Q: What does DD-PBE0 on HSE06 geometries give for the hafnium–hafnium complex (Hf_Al–Hf_Al) in theta-Al2O3 [#12] (charge +1, spin 1/2, on the Al site with 6 O at a mean 1.93 Å and the Al site with 6 O at a mean 1.93 Å, about Cs symmetry, nucleus: Al with 4 O at 1.74 to 1.78 Å, 3.25 Å from the atom with the most spin, mean of 2 alike) (remark: the isotropic part lacks core polarization)?
A: The isotropic ²⁷Al hyperfine coupling a is 8.77 MHz and the axial ²⁷Al hyperfine coupling b (A∥ = a + 2b) is 0.49 MHz.

Task: estimate the r2SCAN+rVV10 result for one Br guest atom on suspended monolayer graphene with a V2 vacancy in which the 4 rim carbons are replaced by O (permeation TS) (remark: bonds of the sheet break open).
Answer: distance from the sheet's mid-plane 0.42 Å, Bader charge of Br 0.15 e, magnetic moment in the PAW sphere of Br 0.00 μB, shortest distance from the guest Br to the sheet's C 1.83 Å, largest displacement of an atom of the sheet 3.08 Å and deformation energy of the sheet 4.48 eV

Q: What does DD-PBE0 on HSE06 geometries give for As on Ga's site next to Ga on As's site in zinc-blende GaAs [F-43m] (charge -1, spin 1/2, about C3v symmetry, nucleus: Ga with 3 Ga at 2.39 Å and 1 As at 2.49 Å, part of the defect, 4.03 Å from the atom with the most spin) (remark: this charge is never the stable one)?
A: The net spin on the atom (in its Voronoi cell) is 0.034 electrons.

Q: What does r2SCAN ΔSCF give for a hydroxyl's O at an O vacancy holding two H (charge +2) in amorphous phase of In-Ga-Zn-O with 10:1:1 cation stoichiometry (remark: a learned potential made the glass; without the cell's charged background, about 0.2 eV higher per unit of positive charge; some sites include a lasting rearrangement of the glass)?
A: The core-level O 1s binding-energy shift (relative to its element's mean in the defect-free film, mean over 7 sites) is 1.57 eV, the core-level O 1s binding-energy shift (relative to its element's mean in the defect-free film, lowest of 7 sites) is 1.18 eV and the core-level O 1s binding-energy shift (relative to its element's mean in the defect-free film, highest of 7 sites) is 1.84 eV.

Q: What does BEEF-vdW on rev-vdW-DF2 geometries give for an ordered monolayer of the carboxylic acid C12H25NO2 (R-COOH → RCOO* + H*, R = 11-aminoundecyl, H* on a surface anion) on ZrO2(-111) (monoclinic, clean surface) (surface density 2.25 molecules per nm², 1 in each cell) (remark: not checked against measurements)?
A: The reaction energy per molecule (from the uncoated surface and the gas, negative if favourable) is -2.54 eV.

Task: estimate the r2SCAN+rVV10 result for a short-circuited metal-insulator-metal stack (metal: Rh(111), insulator: wurtzite Zn0.67Mg0.33O(0001)) (8-cation-plane alloy film, zigzag-chain minority-cation order, Rh (fcc) strained to match, abrupt contacts, single-domain state, planes indexed from the contact P points away from) (remark: not checked against measurements).
Answer: density of states at the Fermi level in cation plane 1 0.027 per eV per cation, density of states at the Fermi level in cation plane 2 0.0017 per eV per cation, density of states at the Fermi level in cation plane 3 0.00018 per eV per cation, density of states at the Fermi level in cation plane 4 3.7e-05 per eV per cation, density of states at the Fermi level in cation plane 5 5.6e-05 per eV per cation and density of states at the Fermi level in cation plane 6 0.00058 per eV per cation

Q: What does r2SCAN meta-GGA give for AlP (F-43m) with Zn on 6.25% of the Al sites (1.5×10²¹ cm⁻³) (periodic array of neutral dopants, at the undoped r2SCAN lattice) (remark: not checked against measurements)?
A: The change from spin-orbit coupling in the Fermi level's depth in the band (undoped host with as many holes in rigid bands) is 0.019 eV.

Task: estimate the r2SCAN molecular dynamics result for one impact of a neutral 25 eV Ar atom on Ge(100)-2×1 fully covered by Cl-Ge-Ge-Cl dimers (normal incidence, impact parameter 0.90 Å to Cl (2.0 Å above the top) and 0.65 Å to Ge (at the top), slab at 0 K, depths below the host's highest atom, negative above it) (remark: one trajectory, not a mean).
Answer: kinetic energy of the slab (at 221.8 fs) 8.36 eV and kinetic energy of the slab (at 515.8 fs) 6.86 eV

Task: estimate the r2SCAN+rVV10 result for AlSe/HfSe2 bilayer with AlSe in the GaSe structure on top, parallel, AbC BccB stacking (sites labeled bottom to top, uppercase for anions and lowercase for cations, strained to the same lattice parameter) (remark: not checked against measurements).
Answer: valence band maximum relative to the vacuum above (at Γ) -5.864 eV, share of the valence band maximum on layer 1 from the bottom 100 %, share of the valence band maximum on layer 2 from the bottom 0.00 %, conduction band minimum relative to the vacuum above (at M) -4.949 eV, share of the conduction band minimum on layer 1 from the bottom 100 % and share of the conduction band minimum on layer 2 from the bottom 0.00 %

Q: What does DD-PBE0 give for Cl_O in amorphous In-Ga-Zn-O (In:Ga:Zn = 3:1:1) (first shell of the O site before the defect is introduced: Ga at 1.87 Å, In at 2.18, 2.25 and 2.30 Å) (remark: a learned potential made the glass; not checked against measurements; one site in one model)?
A: The Fermi level, counted upwards from the conduction band minimum, at which the ion takes two electrons and parts into a neutral O vacancy and a distant ion (charge +1) is 0.09 eV.

Q: What does r2SCAN-D4//ωB97X-D3(BJ) give for the gas-phase reaction between Nb(CH3)3Cl2 and atomic H yielding Nb(CH2)(CH3)2Cl2 and H2 by abstraction (remark: the same calculation in ωB97M-V missed its lab check on activation energies)?
A: The activation enthalpy at 298 K (from separated reactants, doublet path) is -6.9 kJ/mol.

Task: estimate the r2SCAN on r2SCAN+rVV10 geometries result for the reaction Ga-O + NH3 → Ga-NH2 + H-O of one molecule with one Ga-O bond in amorphous phase of Ga2O3 (scission of a representative 1.84 Å bond, with 4 O around the attacked gallium and 3 Ga around the leaving oxygen, whose other bonds lie 114° and 114° from it) (remark: the same calculation in r2SCAN+rVV10 missed its lab check on reaction energies; a learned potential made the glass; other bonds change too; the search is unsure in glasses with a metal; the attacked bond doesn't fully break; includes a lasting rearrangement of the glass).
Answer: reaction energy (from the free gas and the empty glass, negative if favourable) 1.39 eV

Task: estimate the HSE06 hybrid DFT result for a Si dangling bond (backed by three Si, a centre of the Pb family) with N in place of the Si near the interface of SiO2 on fully strained Si0.75Ge0.25(110) (a∥ = a_Si) (1.0 angstroms inside the Si0.75Ge0.25 from interface 1) (remark: one site in one model; one charge is only metastable; this method missed its lab check).
Answer: transition level above valence band of Si0.75Ge0.25 (0/-2) 1.60 eV

Task: estimate the r2SCAN meta-GGA result for the lanthanum–phosphorus complex (La_Hf–P_Si) in hafnon (HfSiO4) (charge-state-specific ground-state geometry) (remark: not checked against measurements).
Answer: relaxation volume (charge +1, Fermi level at the valence band top) 15.3 Å³ and relaxation volume (charge +1, Fermi level at the conduction band bottom) 19.2 Å³

Q: What does HSE06 hybrid DFT give for substitutional iron on the lanthanum site (Fe_La) in hexagonal La2O3 [#164] (charge 0, spin 5/2, about C3v symmetry, nucleus: O with 5 La at 2.41 to 2.82 Å, 3.53 Å from the atom with the most spin, mean of 3 alike)?
A: The principal ¹⁷O hyperfine value (smallest in size) is 0.21 MHz, the principal ¹⁷O hyperfine value (middle in size) is 0.22 MHz, the principal ¹⁷O hyperfine value (largest in size) is -0.62 MHz and the core-polarization part of the isotropic ¹⁷O hyperfine coupling is 0.06 MHz.

Task: estimate the r2SCAN+rVV10 result for one Bi atom on free-standing monolayer 1H-MoS2 with Re in place of one Mo (at its deepest site).
Answer: distance from the sheet's mid-plane 3.98 Å, Bader charge of Bi 0.25 e, Hirshfeld moment of Bi 0.00 μB, net spin moment 0.0 μB and shortest Bi-S distance 2.41 Å

Task: estimate the binary-encounter-Bethe (BEB) theory on G0W0 levels//ωB97X-D3(BJ) result for gaseous B(CF3)2 (name: bis(trifluoromethyl)boron) (remark: not checked against measurements).
Answer: electron energy at the peak of the ionization cross section 114 eV

Q: What does RPBE//rev-vdW-DF2 give for the dissociation of adsorbed Ir(CH2CHCH2)3 into adsorbed Ir(CH2CHCH2)2(CH2CCH2) and H on CH2CHCH2-precovered Ir(211) (2.2 CH2CHCH2 per nm²) (surface cell area 1.82 nm²) (remark: the reactant is unbound in this method, so this means little)?
A: The activation barrier from the adsorbed reactant is 0.94 eV.

Task: estimate the r2SCAN meta-GGA result for an O atom (bonded to 2 In and 1 Ga; to 2 In and 2 Ga without the defect; 2.32 Å from the defect) at an O vacancy (charge +2; the missing O was bonded to 2 In and 2 Ga; nearest metals Ga at 2.2 Å, Ga at 2.3 Å, In at 2.3 Å, In at 2.4 Å and Ga at 3.6 Å) in amorphous In-Ga mixed oxide with a molar In-to-Ga ratio of 3:1 (remark: such values missed their lab check; a learned potential made the glass).
Answer: quadrupole coupling C_Q of ¹⁷O 4.09 MHz and field-gradient asymmetry η 0.71

Q: What does HSE06 on r2SCAN geometries give for an O atom (bonded to 2 Ga and 2 Zn; 3.66 Å from the defect) at an O vacancy (charge 0; the missing O was bonded to 1 Ga and 3 Zn; nearest metals Zn at 1.5 Å, Ga at 2.2 Å, Zn at 2.4 Å, Zn at 2.6 Å and Ga at 3.1 Å) in amorphous phase of In-Ga-Zn-O with 1:3:6 cation stoichiometry (remark: such values missed their lab check; a learned potential made the glass; it may ionize in a larger cell)?
A: The quadrupole coupling C_Q of ¹⁷O is 3.75 MHz.

Task: estimate the harmonic transition-state theory on optB88-vdW//rev-vdW-DF2 result for Si2H6* → SiH3SiH2* + H* over Si-terminated NbSi2(10-12) in the presence of 3.9 N(CH3)2 per nm² (surface cell area 1.53 nm²) (remark: the same calculation in rev-vdW-DF2 missed its lab check on clean surfaces' barriers; the layer rearranges into a higher form than its reference, and a lower one may exist; an adsorbed state may be short-lived).
Answer: log10 of the forward rate constant in s⁻¹ (200 °C) 13.0, log10 of the forward rate constant in s⁻¹ (300 °C) 13.0 and log10 of the forward rate constant in s⁻¹ (400 °C) 13.0

Task: estimate the LAK on r2SCAN geometries result for an H atom (neighbours Ga at 1.83 Å (which has 3 O), In at 1.86 Å (5 O), Ga at 2.11 Å (4 O); nearest O at 2.48 and 2.52 Å) at an O vacancy holding one H (charge -1; as H on metal; the missing O was bonded to 1 In and 2 Ga; nearest metals Ga at 1.3 Å, Ga at 1.8 Å, In at 2.4 Å, Ga at 3.1 Å and Ga at 3.6 Å) in amorphous In-Ga mixed oxide with a molar In-to-Ga ratio of 1:5 (remark: such values missed their lab check, which had only other elements; a learned potential made the glass; the structure isn't a minimum in HSE06; it may ionize in a larger cell; metals trap two of the electrons, and in HSE06 such forms are almost never as stable as charge +1).
Answer: quadrupole coupling C_Q of ²H -0.045 MHz and field-gradient asymmetry η 0.39

Q: What does r2SCAN on HSE06 geometries give for substitutional scandium on the hafnium site (Sc_Hf) in HfO2 [#29] (charge +1, spin 1, about C1 symmetry, nucleus: Hf with 7 O at 2.09 to 2.22 Å, 2.14 Å from the atom with the most spin) (remark: a lower, rearranged state exists; the electron may be partly the host's own; the isotropic part lacks core polarization)?
A: The isotropic ¹⁷⁷Hf hyperfine coupling a is -10.1 MHz and the axial ¹⁷⁷Hf hyperfine coupling b (A∥ = a + 2b) is -0.39 MHz.

Q: What does r2SCAN ΔSCF on r2SCAN+rVV10 geometries give for a surface O atom (bonded to H and Si, and to S of the adsorbate; donating an H bond to O; 0.2 Å below the adsorbate-free surface's top heavy atom) beside adsorbed atomic S on α-quartz SiO2(0001) surface at a geminal hydroxyl coverage of 9.7 nm⁻² (adsorption density 0.70 nm⁻²) (remark: its lab check passed, but had no case like this; at best metastable, as a reacted form is lower)?
A: The core-level O 1s binding energy (from the vacuum level of the adsorbate-free surface, calibrated to one measured line) is 539.51 eV, the core-level O 1s binding-energy shift (relative to the substrate's own line) is 1.51 eV, the initial-state part of the O 1s shift (relative to the substrate's own line) is 1.77 eV and the final-state (screening) part of the O 1s shift (relative to the substrate's own line) is -0.26 eV.

Q: What does r2SCAN-D4/SMD//B3LYP-D4 give for the reaction of HOCl with GeH(GeH3)3 in water to give HCl and Ge(OH)(GeH3)3 (1 M undissociated species in pure water, implicit solvent only) (remark: checked against only a few measurements)?
A: The Gibbs energy of reaction at 25 °C is -263.9 kJ/mol.

Q: What does CCSD(T)//ωB97X-D3(BJ) give for the gas-phase dissociative ionization e⁻ + Ni(CO)(PF3) → Ni(PF3) + CO⁺ + 2 e⁻ (remark: not checked against measurements; some of this molecule's thresholds have a large triples correction)?
A: The thermochemical threshold energy at 0 K is 15.84 eV.

Q: What does HSE06+rVV10 on r2SCAN+rVV10 geometries give for Ca adatom on free-standing single-layer 1H-MoS2 with a 21.8° tilt boundary of 5- and 7-fold rings containing Mo-Mo bonds (relaxed adsorbed position, 120 atoms per periodic cell of the sheet) (remark: the cell has a second, opposite boundary)?
A: The highest filled level relative to the vacuum (on the atom's side) is -5.34 eV and the lowest empty level relative to the vacuum (on the atom's side) is -4.63 eV.

Task: estimate the transition-state theory on HSE06-D3(BJ)//r2SCAN+rVV10 result for the etch step (*Si)(*SiF)2SiF + F2(g) → (*Si)(*SiF)SiF2 + *SiF2 (F2 breaking the Si-Si chain bond) on Si(110), with one F on each top Si atom (1.25 nm² cell) (remark: r2SCAN+rVV10 missed its lab check on barriers; a lower path may exist; for an etchant aimed at that atom, though a free one may go elsewhere).
Answer: log10 of the rate of crossing the barrier in s⁻¹ (from the gas at 1 Torr, per free site, 25 °C) -2.0, log10 of the rate of crossing the barrier in s⁻¹ (from the gas at 1 Torr, per free site, 250 °C) 0.4 and log10 of the rate of crossing the barrier in s⁻¹ (from the gas at 1 Torr, per free site, 600 °C) 1.8

Task: estimate the rev-vdW-DF2//r2SCAN+rVV10 result for the removal of one surface atom as AuCl(g) on clean Au(100) surface after uptake of 0.7 Cl atoms/nm² (1.34 nm² surface cell) (remark: not checked against measurements; an upper bound).
Answer: removal energy (at the easiest site found, with any ligands taken from the surface) 3.45 eV

Q: What does HISS give for interstitial H in amorphous In-Ga-Sn-Zn oxide (In:Ga:Sn:Zn = 2:1:1:2) (remark: a learned potential made the glass; not checked against measurements; some of its traps are shallow in r2SCAN, and may ionise in a larger cell)?
A: The standard deviation over sites of the transition level (+1/-1) is 0.22 eV and the standard deviation over sites of the transition level (+1/-1, after any downhill hop at each charge) is 0.24 eV.

Q: What does binary-encounter-Bethe (BEB) theory on G0W0 levels//ωB97X-D3(BJ) give for gaseous GaF (name: gallium monofluoride) (remark: not checked against measurements)?
A: The total electron-impact ionization cross section at 12 eV is 0.163 Å², the total electron-impact ionization cross section at 15 eV is 0.571 Å², the total electron-impact ionization cross section at 20 eV is 1.45 Å², the total electron-impact ionization cross section at 30 eV is 2.65 Å², the total electron-impact ionization cross section at 50 eV is 3.86 Å² and the total electron-impact ionization cross section at 70 eV is 4.29 Å².

Task: estimate the HSE06 ΔSCF on r2SCAN+rVV10 geometries result for a Sn atom (in C3H9Sn; bonded to 3 C, and to O of the surface) of the adsorbed product of the step O-H* + SnMe4 → O-SnMe3* + CH4 on hydroxyl-covered wurtzite-type ZnO(0001) bearing 5.6 bridge-bonded OH groups per square nanometer (adsorption density 0.92 nm⁻²) (remark: not checked against measurements; the slab has an unscreened polarization field; the product may have lower forms).
Answer: core-level Sn 3d5/2 binding-energy shift (relative to Sn bonded to 4 C in gaseous SnMe4) -1.28 eV